DFT results

1. Gd(OH)3 (gadolinium hydroxide) (P63/m, hexagonal), (11-20) facet: r2SCAN surface formation energy 0.45 J/m^2
2. ordered HgGe0.5Si0.5As2 (I-4, tetragonal), (1 2 3) facet: r2SCAN+rVV10 surface formation energy 0.72 J/m^2
3. Ca2Au7Al3 (P2/m, monoclinic), (1 0 0) facet, another cut of the same face: r2SCAN surface formation energy 0.89 J/m^2
4. AuSbAs (P213, cubic), (1 0 0) facet: r2SCAN surface formation energy 0.41 J/m^2
5. CoNi3Si8 (Pm-3m, cubic), (2 2 1) facet, without spin polarization: r2SCAN surface formation energy 1.49 J/m^2
6. GdPdSi3 (P2/m, monoclinic), (1 1 -2) facet: r2SCAN+rVV10 surface formation energy 1.38 J/m^2
7. NbSiO4 (Pmmn, orthorhombic), (2 1 1) facet: r2SCAN surface formation energy 1.12 J/m^2
8. Y8TiN6 (R-3, rhombohedral), (2-1-16) facet: PBEsol surface formation energy 1.06 J/m^2
9. AgCuGa2Te2S2 (C2), (20-1) surface: r2SCAN+rVV10 surface formation energy 0.42 J/m^2
10. Mg4Nb2O9 (P-3c1), (10-12) surface: r2SCAN surface formation energy 1.24 J/m^2
11. Ba3Ga3N5 (C2/c, monoclinic), (1 0 1) facet: r2SCAN surface formation energy 0.81 J/m^2
12. Zr6CN2 (P-31m, trigonal), (2-1-12) facet: r2SCAN surface formation energy 1.81 J/m^2
13. ordered Mg0.5Zn0.5SnAs2 (I-4, tetragonal), (1 0 1) facet: r2SCAN+rVV10 (remark: may be polar) surface formation energy 0.92 J/m^2
14. Zr3O (R-3c, rhombohedral), (11-23) facet: PBEsol surface formation energy 1.86 J/m^2
15. BaRhP (P213, cubic), (2 1 0) facet: r2SCAN surface formation energy 0.96 J/m^2
16. Sm3CuSiS7 (P63), (11-21) surface: r2SCAN+rVV10 surface formation energy 0.98 J/m^2
17. HgC4F6 (P-1), (001) surface: r2SCAN+rVV10 surface formation energy 0.11 J/m^2
18. SrWN3 (P1, triclinic), (0 0 1) facet: r2SCAN (remark: may be polar) surface formation energy 1.16 J/m^2
19. ZrNb2C2 (Immm, orthorhombic), (1 0 3) facet: r2SCAN surface formation energy 2.15 J/m^2
20. VIrBe4 (P63mc, hexagonal), (10-10) facet: r2SCAN surface formation energy 2.82 J/m^2
21. Ta2Au (P42/mnm, tetragonal), (1 0 0) facet: r2SCAN surface formation energy 2.45 J/m^2
22. PrAuIn (P-62m, hexagonal), (11-21) facet: r2SCAN surface formation energy 0.99 J/m^2
23. Ba4SiP4 (P-43n, cubic), (2 1 0) facet: r2SCAN (remark: may be polar) surface formation energy 0.65 J/m^2
24. Hg4SeS3 (P-43m), (110) surface: r2SCAN+rVV10 surface formation energy 0.35 J/m^2